Crystal & Case & Theory & Remark & Net Ru growth per cycle (100 °C) [atoms/nm²] & Net Ru growth per cycle (200 °C) [atoms/nm²] & Net Ru growth per cycle (300 °C) [atoms/nm²] & Net Ru growth per cycle (400 °C) [atoms/nm²] \\
\hline
thermal ALD Ru on Ru(10-11), pulse sequence Ru(C5H5)(CO)2(C2H5) → CH3OH & doses: 10 Pa for 2 s then 100 Pa for 10 s, with 5 s purges & a mean-field microkinetic model on r2SCAN+rVV10//rev-vdW-DF2 (worse than guessing on published processes) & this model missed its lab check; the model has no sink for the precursor's carbon, so any that stays limits growth; no growth of Ru, with solid C favoured; that may be false, as this functional puts deposition too far uphill & 0.00 & 0.00 & 0.00 & 0.00 \\